MgTeMoO₆ (P2₁2₁2), 2D sheet, 2 layers by DFT-HSE06 → theoretical band gap 4.2 eV
PdHg (P213), (110) surface, 11.0 Å film by DFT-HSE06 → theoretical band gap 0.0 eV
Ru5Pt4 (I4/mmm), (001) surface, 3.8 Å film by DFT-PBEsol → theoretical band gap 0.0 eV
ordered AlP₀.₄As₀.₂Sb₀.₄(11-20) slab (R3m), 4.1 Å film by DFT-HSE06 → theoretical band gap 2.5 eV
HfPd2Cu (I4/mmm), (100) surface, 3.9 Å film by HISS+SOC → theoretical band gap 0.0 eV
Mg₂HfGeO₆ (R3) by DFT-HSE06 → theoretical band gap 5.9 eV
CsCl-type YAl by HSE03 → theoretical band gap 0.0 eV
ZnCuW₂S₈ (C2) by DFT (LDA) → theoretical band gap 0.0 eV
SrCa₂Te₃(001) slab (Immm), 6.8 Å film by r2SCAN+D3(BJ) → theoretical band gap 1.2 eV
YMoN₃(100) slab (Ama2), 11.2 Å film by HSEsol → theoretical band gap 2.5 eV
IrPtGe₄, (110)-oriented film, about 8 Å thick, with Ru for the outermost Ir by DFT-HSE06 → theoretical band gap 0.0 eV
Ti6NO2 (P-31m) by DFT-HSE06 → theoretical band gap 0.0 eV